Relaxed structures from a DFT study of Ti substituting for Si at the coincidence interface of C54 TiSi2(001) with N-terminated TiN(111)

They can include metastable forms and reference structures, such as a clean host or a free molecule. Learned potentials proposed many of the starting structures, and made any amorphous part.

A slab (N76Si79Ti98), relaxed in r2SCAN with the first 59 atoms held:
253
Lattice="11.873 4.1324 0 2.3153 12.3972 0 0 0 33.91" pbc="T T F"
Ti 6.746 12.921 12.448
Ti 1.578 0.713 12.522
Ti 6.043 2.951 12.542
Ti 7.681 5.336 12.515
Ti 4.798 5.538 12.549
Ti 12.162 7.48 12.549
Ti 9.275 7.725 12.517
Ti 6.421 7.929 12.505
Ti 3.5 8.15 12.505
Ti 7.993 10.312 12.549
Ti 5.175 10.5 12.481
Ti 3.167 3.127 12.57
Ti 10.599 5.1 12.567
Ti 1.856 5.755 12.616
Ti 10.864 10.109 12.579
Ti 2.295 10.737 12.608
Ti 12.488 12.507 12.615
Ti 9.603 12.75 12.583
Ti 11.27 15.127 12.567
N 4.554 2.164 13.589
N 1.678 2.338 13.645
N 10.671 6.753 13.614
N 7.794 7.007 13.595
N 2.052 7.411 13.627
N 6.182 4.607 13.705
N 6.521 9.55 13.667
N 10.901 11.841 13.749
N 5.36 12.186 13.702
N 9.073 4.479 13.825
N 9.327 9.389 13.814
N 3.772 9.729 13.78
N 8.017 12.063 13.768
N 2.46 12.357 13.805
N 9.78 14.42 13.758
N 12.162 9.112 13.855
N 12.675 14.261 13.866
N 3.288 4.793 14.218
N 4.884 7.175 14.187
Si 6.691 12.444 15.05
Si 4.202 8.616 15.145
Ti 4.228 11.303 15.128
Ti 9.151 11.1 15.164
Ti 4.386 2.995 15.349
Si 9.044 5.598 15.298
Si 4.327 5.831 15.348
Ti 6.818 7.095 15.321
Ti 11.35 15.359 15.311
Si 1.913 1.937 15.376
Si 6.701 4.378 15.406
Ti 11.506 7.205 15.37
Si 9.211 8.439 15.38
Si 6.61 9.917 15.395
Si 11.436 12.152 15.444
Si 13.279 13.705 15.445
Si 9.079 14.273 15.39
Si 11.72 4.642 15.452
Ti 1.909 7.104 15.523
Si 11.635 9.757 15.483
Si 2.072 4.324 15.581
N 0.057 0.026 6.52
N 4.558 2.206 6.512
N 1.672 2.425 6.52
N 9.057 4.37 6.523
N 6.173 4.59 6.523
N 3.288 4.813 6.53
N 10.67 6.77 6.522
N 7.788 6.981 6.512
N 4.901 7.196 6.518
N 2.019 7.417 6.542
N 12.283 9.168 6.538
N 9.408 9.379 6.518
N 6.522 9.592 6.503
N 3.632 9.807 6.517
N 11.026 11.769 6.539
N 8.145 11.99 6.509
N 5.254 12.208 6.5
N 12.634 14.158 6.536
N 9.763 14.379 6.526
Ti 3.053 1.476 7.331
Ti 12.047 5.822 7.35
Ti 9.166 6.039 7.343
Ti 6.284 6.261 7.342
Ti 7.902 8.651 7.332
Ti 5.017 8.867 7.333
Ti 9.516 11.044 7.347
Ti 6.636 11.263 7.318
Ti 3.754 11.476 7.332
Ti 8.251 13.658 7.337
Ti 7.55 3.651 7.351
Ti 4.667 3.869 7.351
Ti 1.787 4.086 7.361
Ti 3.4 6.478 7.363
Ti 10.783 8.431 7.354
Ti 2.137 9.083 7.37
Ti 12.395 10.826 7.383
Ti 11.133 13.433 7.368
Ti 12.748 15.825 7.356
N 1.56 0.751 8.874
N 6.064 2.924 8.876
N 3.172 3.152 8.881
N 10.56 5.099 8.886
N 7.687 5.311 8.88
N 4.786 5.532 8.894
N 1.904 5.752 8.906
N 12.167 7.501 8.886
N 9.288 7.712 8.881
N 6.401 7.917 8.867
N 3.519 8.138 8.886
N 10.9 10.106 8.91
N 8.028 10.32 8.868
N 5.136 10.539 8.857
N 2.256 10.748 8.89
N 12.513 12.495 8.912
N 9.646 12.714 8.891
N 6.759 12.938 8.865
N 11.266 15.103 8.901
Ti 4.56 2.233 10.019
Ti 1.671 2.424 10.043
Ti 9.067 4.371 10.035
Ti 10.676 6.762 10.038
Ti 7.778 6.968 10.024
Ti 4.897 7.191 10.023
Ti 9.405 9.376 10.03
Ti 6.518 9.588 10.017
Ti 3.638 9.8 10.036
Ti 8.146 11.987 10.008
Ti 5.249 12.2 9.986
Ti 9.763 14.391 10.037
Ti 6.174 4.595 10.07
Ti 3.294 4.816 10.069
Ti 2.022 7.402 10.095
Ti 12.288 9.165 10.065
Ti 11.026 11.773 10.091
Ti 2.378 12.409 10.06
Ti 12.651 14.152 10.068
N 6.644 11.252 11.228
N 3.058 1.486 11.259
N 7.57 3.651 11.299
N 4.665 3.881 11.309
N 1.793 4.089 11.32
N 12.067 5.813 11.29
N 9.186 6.041 11.294
N 6.273 6.252 11.291
N 3.397 6.466 11.327
N 10.784 8.451 11.298
N 7.893 8.651 11.267
N 5.026 8.847 11.256
N 2.134 9.08 11.327
N 9.499 11.059 11.323
N 3.772 11.46 11.295
N 11.129 13.45 11.332
N 8.259 13.67 11.264
N 12.772 15.82 11.328
N 12.389 10.829 11.353
Ti 3.098 9.151 17.378
Ti 7.902 9.15 17.433
Si 7.865 11.889 17.395
Ti 5.547 13.336 17.382
Ti 10.29 5.042 17.479
Ti 5.531 5.084 17.503
Si 3.237 6.427 17.527
Si 5.505 7.818 17.505
Si 10.285 10.519 17.515
Si 5.513 10.638 17.46
Si 3.061 11.849 17.451
Ti 10.244 13.297 17.452
Si 12.649 14.776 17.525
Si 0.857 2.362 17.597
Si 5.584 2.35 17.572
Si 3.194 3.654 17.569
Si 7.856 3.657 17.561
Si 7.992 6.455 17.576
Si 10.257 7.732 17.578
Ti 12.717 9.172 17.665
Si 12.583 11.847 17.694
Ti 0.788 0.866 19.6
Ti 3.189 5.054 19.632
Si 3.178 7.785 19.611
Ti 5.535 9.221 19.638
Si 3.183 10.554 19.621
Si 7.96 10.566 19.556
Si 5.472 11.925 19.554
Si 10.276 11.884 19.64
Ti 7.868 13.278 19.601
Si 3.187 2.297 19.672
Si 5.455 3.642 19.688
Si 10.203 3.668 19.68
Ti 7.885 5.053 19.735
Si 10.334 6.429 19.702
Si 5.555 6.523 19.671
Si 7.876 7.786 19.671
Ti 10.32 9.166 19.657
Ti 12.615 13.351 19.669
Si 10.252 14.713 19.672
Si 0.811 3.571 19.763
Si 12.754 10.594 19.777
Si 2.116 8.626 21.631
Si 11.44 5.488 21.744
Ti 6.758 11.229 21.678
Si 4.284 12.554 21.664
Si 9.081 12.589 21.732
Si 6.517 13.748 21.679
Si 4.415 4.673 21.811
Si 1.998 5.376 21.8
Si 6.803 8.61 21.824
Si 11.534 8.63 21.768
Si 9.077 9.852 21.758
Si 4.338 9.954 21.839
Si 11.406 14.031 21.843
Ti 13.787 15.322 21.808
Ti 6.697 3.048 21.858
Si 9.105 4.409 21.892
Si 6.653 5.868 21.855
Ti 9.121 7.131 21.878
Ti 4.337 7.23 21.929
Ti 11.512 11.238 21.91
Ti 1.962 2.807 22.066
Si 4.466 2.926 23.331
Si 1.882 7.063 23.401
Si 11.231 7.045 23.479
Si 9.113 13.791 23.778
Si 6.801 4.724 23.914
Si 2.032 9.572 23.919
Ti 9.482 11.176 23.892
Ti 6.747 7.336 24.048
Si 9.048 8.67 23.974
Si 6.963 10.081 24.019
Ti 4.92 11.903 23.95
Si 9.053 5.72 24.083
Si 4.714 9.183 24.126
Si 11.475 12.844 24.053
Ti 11.232 15.428 24.057
Ti 2.931 4.805 24.198
Si 11.916 9.673 24.23
Si 13.839 16.097 24.192
Si 2.663 2.2 24.844
Si 7.143 12.97 25.25
Ti 3.169 7.728 25.397
Ti 5.776 3.083 25.481
Si 5.078 5.644 25.493
Ti 12.322 7.49 25.645
Si 1.022 0.685 25.793
Si 3.324 10.547 25.864
Ti 9.733 12.987 26.028
Si 8.065 8.204 26.095
Si 8.073 10.84 26.072
Ti 12.671 13.991 26.106
Ti 10.361 4.647 26.21
Ti 7.642 5.516 26.17
Ti 10.272 9.568 26.205
Si 11.963 11.532 26.198
Si 8.259 3.036 26.657
Si 10.005 7.029 26.79

A slab (N76Si80Ti97), relaxed in r2SCAN with the first 59 atoms held:
253
Lattice="11.873 4.1324 0 2.3153 12.3972 0 0 0 33.91" pbc="T T F"
Ti 6.746 12.921 12.448
Ti 1.578 0.713 12.522
Ti 6.043 2.951 12.542
Ti 7.681 5.336 12.515
Ti 4.798 5.538 12.549
Ti 12.162 7.48 12.549
Ti 9.275 7.725 12.517
Ti 6.421 7.929 12.505
Ti 3.5 8.15 12.505
Ti 7.993 10.312 12.549
Ti 5.175 10.5 12.481
Ti 3.167 3.127 12.57
Ti 10.599 5.1 12.567
Ti 1.856 5.755 12.616
Ti 10.864 10.109 12.579
Ti 2.295 10.737 12.608
Ti 12.488 12.507 12.615
Ti 9.603 12.75 12.583
Ti 11.27 15.127 12.567
N 4.554 2.164 13.589
N 1.678 2.338 13.645
N 10.671 6.753 13.614
N 7.794 7.007 13.595
N 2.052 7.411 13.627
N 6.182 4.607 13.705
N 6.521 9.55 13.667
N 10.901 11.841 13.749
N 5.36 12.186 13.702
N 9.073 4.479 13.825
N 9.327 9.389 13.814
N 3.772 9.729 13.78
N 8.017 12.063 13.768
N 2.46 12.357 13.805
N 9.78 14.42 13.758
N 12.162 9.112 13.855
N 12.675 14.261 13.866
N 3.288 4.793 14.218
N 4.884 7.175 14.187
Si 6.691 12.444 15.05
Si 4.202 8.616 15.145
Ti 4.228 11.303 15.128
Ti 9.151 11.1 15.164
Ti 4.386 2.995 15.349
Si 9.044 5.598 15.298
Si 4.327 5.831 15.348
Ti 6.818 7.095 15.321
Ti 11.35 15.359 15.311
Si 1.913 1.937 15.376
Si 6.701 4.378 15.406
Ti 11.506 7.205 15.37
Si 9.211 8.439 15.38
Si 6.61 9.917 15.395
Si 11.436 12.152 15.444
Si 13.279 13.705 15.445
Si 9.079 14.273 15.39
Si 11.72 4.642 15.452
Ti 1.909 7.104 15.523
Si 11.635 9.757 15.483
Si 2.072 4.324 15.581
N 0.057 0.026 6.52
N 4.558 2.206 6.512
N 1.672 2.425 6.52
N 9.057 4.37 6.523
N 6.173 4.59 6.523
N 3.288 4.813 6.53
N 10.67 6.77 6.522
N 7.788 6.981 6.512
N 4.9 7.196 6.518
N 2.019 7.417 6.543
N 12.283 9.168 6.538
N 9.408 9.379 6.518
N 6.522 9.592 6.504
N 3.632 9.807 6.517
N 11.026 11.769 6.539
N 8.145 11.99 6.509
N 5.254 12.208 6.5
N 12.634 14.158 6.536
N 9.763 14.379 6.526
Ti 3.053 1.476 7.331
Ti 12.047 5.822 7.35
Ti 9.166 6.039 7.343
Ti 6.284 6.261 7.342
Ti 7.902 8.651 7.332
Ti 5.017 8.867 7.333
Ti 9.516 11.044 7.347
Ti 6.636 11.263 7.318
Ti 3.754 11.476 7.332
Ti 8.251 13.658 7.337
Ti 7.55 3.651 7.351
Ti 4.666 3.869 7.351
Ti 1.787 4.086 7.361
Ti 3.4 6.478 7.363
Ti 10.783 8.431 7.354
Ti 2.137 9.083 7.37
Ti 12.395 10.826 7.383
Ti 11.133 13.433 7.368
Ti 12.748 15.825 7.356
N 1.56 0.751 8.874
N 6.064 2.924 8.876
N 3.172 3.152 8.881
N 10.56 5.099 8.886
N 7.686 5.311 8.88
N 4.787 5.532 8.894
N 1.904 5.752 8.906
N 12.167 7.501 8.886
N 9.288 7.712 8.881
N 6.401 7.917 8.867
N 3.519 8.138 8.886
N 10.9 10.106 8.91
N 8.028 10.32 8.868
N 5.136 10.54 8.858
N 2.256 10.748 8.89
N 12.513 12.495 8.912
N 9.646 12.714 8.892
N 6.759 12.938 8.865
N 11.265 15.103 8.901
Ti 4.561 2.233 10.02
Ti 1.672 2.425 10.043
Ti 9.067 4.371 10.035
Ti 10.676 6.762 10.038
Ti 7.778 6.968 10.024
Ti 4.897 7.191 10.023
Ti 9.405 9.376 10.03
Ti 6.517 9.588 10.017
Ti 3.638 9.8 10.037
Ti 8.146 11.988 10.008
Ti 5.249 12.2 9.985
Ti 9.764 14.391 10.037
Ti 6.174 4.596 10.07
Ti 3.294 4.816 10.069
Ti 2.022 7.402 10.095
Ti 12.289 9.164 10.065
Ti 11.026 11.773 10.091
Ti 2.378 12.409 10.06
Ti 12.651 14.152 10.068
N 6.644 11.252 11.228
N 3.059 1.486 11.259
N 7.569 3.651 11.299
N 4.665 3.881 11.309
N 1.793 4.09 11.32
N 12.067 5.813 11.29
N 9.186 6.041 11.294
N 6.273 6.253 11.291
N 3.397 6.466 11.327
N 10.784 8.451 11.299
N 7.893 8.651 11.267
N 5.026 8.847 11.256
N 2.134 9.08 11.327
N 9.498 11.059 11.323
N 3.772 11.46 11.295
N 11.129 13.45 11.332
N 8.259 13.67 11.264
N 12.772 15.82 11.328
N 12.388 10.828 11.353
Ti 3.093 9.137 17.387
Ti 7.899 9.137 17.424
Si 5.492 10.62 17.441
Si 3.056 11.835 17.447
Si 7.867 11.886 17.374
Ti 5.549 13.343 17.363
Ti 10.239 13.292 17.442
Ti 10.285 5.029 17.468
Ti 5.529 5.083 17.513
Si 5.496 7.809 17.515
Si 10.286 10.521 17.517
Si 12.643 14.755 17.529
Si 0.867 2.366 17.603
Si 5.58 2.354 17.563
Si 7.852 3.647 17.555
Si 3.189 3.667 17.585
Si 3.234 6.429 17.557
Si 7.983 6.448 17.569
Si 10.254 7.742 17.561
Ti 12.711 9.169 17.666
Si 12.584 11.848 17.704
Si 7.977 10.55 19.509
Si 5.471 11.916 19.49
Ti 0.802 0.857 19.588
Si 10.287 6.448 19.637
Ti 5.524 9.213 19.642
Si 3.189 10.548 19.617
Si 10.275 11.897 19.634
Ti 7.854 13.279 19.567
Si 3.182 2.298 19.695
Si 5.449 3.63 19.691
Si 10.206 3.663 19.667
Ti 7.883 5.044 19.722
Ti 3.169 5.057 19.685
Si 5.539 6.521 19.69
Si 3.128 7.795 19.684
Si 7.903 7.772 19.661
Ti 10.323 9.159 19.664
Ti 12.619 13.344 19.707
Si 10.268 14.712 19.666
Si 0.789 3.58 19.781
Si 12.755 10.577 19.783
Si 11.408 5.617 21.63
Ti 6.778 11.193 21.574
Si 4.303 12.458 21.636
Si 9.057 12.637 21.7
Si 6.546 13.694 21.677
Ti 6.709 3.033 21.849
Si 6.657 5.827 21.849
Si 6.762 8.509 21.767
Si 2.13 8.73 21.755
Si 11.574 8.675 21.782
Si 9.175 9.887 21.795
Ti 11.497 11.275 21.847
Ti 13.775 15.441 21.805
Si 9.121 4.38 21.863
Si 4.41 4.629 21.853
Si 1.995 5.412 21.946
Ti 9.174 7.115 21.911
Si 4.352 9.935 21.894
Si 11.391 13.983 21.871
Ti 4.308 7.22 21.988
Ti 1.952 2.81 22.067
Si 4.565 2.824 23.344
Si 1.797 7.138 23.478
Si 11.298 7.165 23.524
Si 0.678 0.615 23.648
Si 6.824 9.848 23.765
Ti 8.896 11.321 23.839
Ti 5.59 12.119 23.814
Si 9.136 13.805 23.814
Si 6.846 4.696 23.92
Si 9.168 5.601 24.005
Si 8.949 8.763 23.977
Si 11.449 12.582 24.031
Si 13.528 14.307 23.981
Ti 11.153 15.341 24.049
Ti 6.817 7.248 24.052
Si 4.681 9.033 24.195
Ti 3.243 4.773 24.315
Si 3.397 2.199 25.332
Si 7.484 12.937 25.435
Ti 0.878 2.677 25.521
Ti 5.95 3.048 25.587
Si 5.353 5.586 25.627
Ti 3.079 7.439 25.553
Ti 10.852 4.085 25.683
Si 3.216 10.163 25.84
Si 4.003 12.575 25.77
Si 11.303 8.699 25.872
Si 9.508 10.05 26.037
Ti 9.988 12.843 26.044
Ti 7.905 5.322 26.163
Si 8.378 7.879 26.153
Ti 12.659 13.677 26.19
Si 1.68 5.183 26.279
Si 10.29 6.434 26.317
Si 12.383 11.306 26.481
Si 10.736 15.28 26.66

A slab (N76Si79Ti98), relaxed in r2SCAN with the first 59 atoms held:
253
Lattice="11.873 4.1324 0 2.3153 12.3972 0 0 0 33.91" pbc="T T F"
Ti 6.746 12.921 12.448
Ti 1.578 0.713 12.522
Ti 6.043 2.951 12.542
Ti 7.681 5.336 12.515
Ti 4.798 5.538 12.549
Ti 12.162 7.48 12.549
Ti 9.275 7.725 12.517
Ti 6.421 7.929 12.505
Ti 3.5 8.15 12.505
Ti 7.993 10.312 12.549
Ti 5.175 10.5 12.481
Ti 3.167 3.127 12.57
Ti 10.599 5.1 12.567
Ti 1.856 5.755 12.616
Ti 10.864 10.109 12.579
Ti 2.295 10.737 12.608
Ti 12.488 12.507 12.615
Ti 9.603 12.75 12.583
Ti 11.27 15.127 12.567
N 4.554 2.164 13.589
N 1.678 2.338 13.645
N 10.671 6.753 13.614
N 7.794 7.007 13.595
N 2.052 7.411 13.627
N 6.182 4.607 13.705
N 6.521 9.55 13.667
N 10.901 11.841 13.749
N 5.36 12.186 13.702
N 9.073 4.479 13.825
N 9.327 9.389 13.814
N 3.772 9.729 13.78
N 8.017 12.063 13.768
N 2.46 12.357 13.805
N 9.78 14.42 13.758
N 12.162 9.112 13.855
N 12.675 14.261 13.866
N 3.288 4.793 14.218
N 4.884 7.175 14.187
Si 6.691 12.444 15.05
Si 4.202 8.616 15.145
Ti 4.228 11.303 15.128
Ti 9.151 11.1 15.164
Ti 4.386 2.995 15.349
Si 9.044 5.598 15.298
Si 4.327 5.831 15.348
Ti 6.818 7.095 15.321
Ti 11.35 15.359 15.311
Si 1.913 1.937 15.376
Si 6.701 4.378 15.406
Ti 11.506 7.205 15.37
Si 9.211 8.439 15.38
Si 6.61 9.917 15.395
Si 11.436 12.152 15.444
Si 13.279 13.705 15.445
Si 9.079 14.273 15.39
Si 11.72 4.642 15.452
Ti 1.909 7.104 15.523
Si 11.635 9.757 15.483
Si 2.072 4.324 15.581
N 0.057 0.026 6.52
N 4.558 2.206 6.512
N 1.672 2.425 6.52
N 9.057 4.37 6.523
N 6.173 4.591 6.523
N 3.288 4.813 6.53
N 10.67 6.77 6.522
N 7.788 6.982 6.512
N 4.901 7.196 6.518
N 2.02 7.417 6.542
N 12.283 9.168 6.538
N 9.408 9.379 6.518
N 6.522 9.592 6.504
N 3.632 9.807 6.517
N 11.026 11.769 6.539
N 8.145 11.99 6.509
N 5.254 12.208 6.5
N 12.634 14.158 6.536
N 9.763 14.379 6.526
Ti 3.053 1.477 7.331
Ti 12.047 5.822 7.35
Ti 9.166 6.039 7.343
Ti 6.284 6.261 7.342
Ti 7.902 8.651 7.332
Ti 5.017 8.867 7.333
Ti 9.516 11.044 7.348
Ti 6.636 11.263 7.318
Ti 3.754 11.476 7.332
Ti 8.251 13.658 7.337
Ti 7.55 3.651 7.351
Ti 4.666 3.869 7.351
Ti 1.787 4.086 7.361
Ti 3.4 6.478 7.363
Ti 10.783 8.431 7.354
Ti 2.137 9.083 7.37
Ti 12.395 10.827 7.383
Ti 11.133 13.433 7.368
Ti 12.748 15.825 7.355
N 1.559 0.751 8.874
N 6.064 2.924 8.875
N 3.172 3.152 8.881
N 10.56 5.099 8.887
N 7.687 5.311 8.88
N 4.787 5.532 8.894
N 1.904 5.752 8.906
N 12.167 7.501 8.886
N 9.288 7.712 8.881
N 6.401 7.917 8.867
N 3.519 8.138 8.886
N 10.9 10.107 8.91
N 8.028 10.321 8.868
N 5.136 10.54 8.858
N 2.256 10.748 8.89
N 12.513 12.495 8.912
N 9.646 12.714 8.892
N 6.759 12.938 8.865
N 11.266 15.103 8.9
Ti 4.561 2.233 10.019
Ti 1.671 2.424 10.042
Ti 9.066 4.372 10.035
Ti 10.676 6.762 10.037
Ti 7.778 6.968 10.024
Ti 4.897 7.191 10.023
Ti 9.405 9.376 10.03
Ti 6.518 9.588 10.017
Ti 3.638 9.8 10.035
Ti 8.146 11.988 10.008
Ti 5.25 12.2 9.985
Ti 9.763 14.391 10.037
Ti 6.174 4.596 10.07
Ti 3.294 4.816 10.069
Ti 2.022 7.401 10.095
Ti 12.289 9.165 10.065
Ti 11.026 11.773 10.091
Ti 2.378 12.409 10.06
Ti 12.65 14.153 10.068
N 6.644 11.252 11.228
N 3.058 1.486 11.259
N 7.57 3.651 11.299
N 4.665 3.881 11.309
N 1.793 4.089 11.32
N 12.067 5.813 11.29
N 9.186 6.041 11.294
N 6.273 6.253 11.291
N 3.397 6.466 11.327
N 10.784 8.451 11.298
N 7.893 8.652 11.267
N 5.026 8.847 11.256
N 2.135 9.081 11.327
N 9.499 11.059 11.322
N 3.772 11.46 11.295
N 11.129 13.45 11.332
N 8.259 13.67 11.264
N 12.772 15.82 11.328
N 12.389 10.828 11.353
Ti 3.105 9.153 17.393
Ti 7.897 9.166 17.431
Si 7.868 11.904 17.416
Ti 5.547 13.336 17.38
Ti 10.287 5.039 17.463
Ti 5.532 5.085 17.504
Si 3.236 6.429 17.533
Si 5.51 7.812 17.513
Si 10.283 10.538 17.517
Si 5.517 10.652 17.467
Si 3.066 11.864 17.469
Ti 10.253 13.296 17.45
Si 12.655 14.768 17.524
Si 0.864 2.344 17.597
Si 5.583 2.324 17.585
Si 3.191 3.634 17.58
Si 7.862 3.634 17.557
Si 7.988 6.471 17.56
Si 10.259 7.747 17.565
Ti 12.717 9.179 17.651
Si 12.596 11.85 17.695
Ti 0.763 0.892 19.637
Ti 3.205 5.043 19.631
Si 3.167 7.774 19.645
Si 7.853 7.802 19.644
Ti 5.526 9.225 19.63
Ti 10.315 9.172 19.644
Si 3.19 10.558 19.621
Si 7.959 10.583 19.571
Si 5.497 11.941 19.569
Si 10.242 11.893 19.641
Si 3.233 2.273 19.701
Si 0.793 3.594 19.724
Si 5.488 3.643 19.682
Si 10.219 3.663 19.655
Ti 7.893 5.052 19.682
Si 10.318 6.439 19.659
Si 5.52 6.493 19.711
Ti 7.868 13.29 19.665
Ti 12.619 13.338 19.672
Si 10.252 14.702 19.695
Si 12.724 10.572 19.774
Si 4.402 12.635 21.636
Si 11.466 8.405 21.746
Si 2.138 8.665 21.666
Ti 6.755 11.28 21.728
Si 4.193 4.098 21.811
Si 9.102 4.356 21.808
Si 2.023 5.41 21.767
Si 11.395 5.722 21.813
Si 6.746 5.894 21.753
Ti 9.063 7.072 21.818
Si 6.787 8.641 21.807
Si 9.086 9.814 21.752
Si 4.352 9.939 21.847
Si 9.022 12.596 21.845
Si 11.424 13.964 21.826
Ti 13.824 15.402 21.784
Ti 6.7 3.052 21.899
Ti 11.476 11.222 21.881
Si 4.333 1.569 22.008
Ti 1.945 2.862 21.977
Ti 4.297 7.148 21.994
Si 1.795 7.089 23.405
Si 5.559 4.951 23.566
Si 8.412 5.497 23.863
Si 9.064 8.517 23.888
Si 11.796 9.527 23.86
Si 2.006 9.868 23.918
Ti 9.555 11.092 23.923
Ti 4.475 11.675 23.907
Si 9.366 13.876 23.87
Si 11.412 4.173 23.999
Si 10.612 6.555 23.963
Ti 6.614 7.371 24.004
Si 6.858 10.092 24.042
Ti 11.442 15.319 23.958
Ti 2.923 4.829 24.144
Si 4.633 9.027 24.097
Si 11.636 12.735 24.157
Si 3.283 2.172 24.287
Ti 7.264 12.629 24.329
Si 0.985 3.228 24.52
Ti 5.659 3.113 25.25
Ti 2.93 7.694 25.508
Si 4.786 5.681 25.721
Ti 10.789 8.201 25.869
Si 3.471 10.129 25.88
Ti 9.991 4.943 25.96
Ti 7.294 5.64 26.147
Si 8.036 8.414 26.068
Si 2.95 12.403 26.098
Ti 9.964 13.021 26.107
Si 8.077 10.965 26.19
Ti 12.733 14.405 26.166
Si 8.077 3.19 26.448
Si 10.48 10.564 26.529
Si 12.384 11.979 26.51
Si 9.22 6.886 27.37
